Calculated properties

When In3Ga2P4Sb in R3m is calculated with r2SCAN+D3(BJ)-ATM, the E$_{form}$ is -0.29 eV atom⁻¹.

We ran SOGGA on NbMoCo6 in P4/mmm and found that its E$_{form}$ is -0.08 eV atom⁻¹.

We ran r2SCAN on SrAuZnGa$_2$ in I-4m2, no. 119 and found that its E$_{form}$ is -0.51 eV atom⁻¹.

We ran vdW-DF-cx on CoPtSi$_2$ in Pmn2$_1$, no. 31 (remark: doubtful: it includes the strain energy of another functional's geometry) and found that its E$_{form}$ is -0.61 eV atom⁻¹.